Calculations on B6AsP3Sb2 (P1) with GGA-PBEsol yield an atomic volume of 14 A^3/atom.

Calculations on SrPd2As2 (I4/mmm) with GGA-PBEsol yield an atomic volume of 19 A^3/atom.

Calculations on LaBiO2Se (P2_1/m) (+1.5% strain applied along the [001] axis) with GGA-PBEsol yield an atomic volume of 21 A^3/atom.

Calculations on AlBP2 (P3m1) (at a pressure of 6 GPa) with rSCAN yield an atomic volume of 15 A^3/atom.